compound & space group & method & calculated bandgap [eV] \\
\hline
C16H18O2 & C2/c & HSE06 hybrid DFT & 4.54 \\
Ba2Ta2O7 & Cmcm & GW (G0W0@r2SCAN) & 4.95 \\
RhOsO$_{4}$ & Cmmm & HSE06 hybrid DFT & 0.67 \\
PbInI3 & R-3 & r2SCAN+rVV10 & 1.86 \\
NiIn$_{2}$Se$_{4}$ & P1 & HSE06 hybrid DFT & 1.69 \\
LaGdZr$_{2}$O$_{7}$ & Imma & r2SCAN meta-GGA & 4.06 \\
KGdTe$_{2}$O$_{8}$ & Cmcm & HSE06 hybrid DFT & 3.41 \\
C$_{15}$H$_{18}$ClNO & P$\bar{1}$ & HSE06 hybrid DFT & 4.87 \\